| Compound | Symmetry | Method | Mean electron mass [electron masses] |
|---|---|---|---|
| LiNbO3-type TiMgO₃ | No. 161 | GGA-PBEsol | 1.81 |
| Al₂Ga₂In₃Sb₇ | No. 119 | HISS | 0.08 |